First-principles data

Formula  Space group  Theory  Total magnetic moment per atom [μ_B/atom]
tetragonal Fe₂GePY  I4mm  r2SCAN  0.99
tetragonal Ba₁₂MgSr₃  P4/mmm  r2SCAN  0.01
tetragonal AlGaMn₆  P4/mmm  r2SCAN  0.00
orthorhombic Ce₂GaN₅Nb  Cmc2₁  r2SCAN  0.00